When a Si dangling bond with three Si back-bonds in the near-interface region of Si(001) covered by HfO2 (0.7 Å into the Si from interface 2, the lower (001) face of Si against HfO2, total charge 0, reaction: Si• + H2O → Si-OH + H) is calculated with RPBE (remark: one path at one site in one model; the released atom ends up bonded, not free; an end point may not be fully relaxed; the path dips below its end; not checked against measurements), the E_FS − E(DB⁰) − E(H2O, gas) is -0.33 eV.